DFT results

crystal; space group; method; phonon-limited resistivity at 300 K [μΩ cm]
Ba1 Pd1 Pt1 Sb2; I4/mmm; PBEsol with spin–orbit coupling; 53
SmCuCd; P-62m; r2SCAN; 39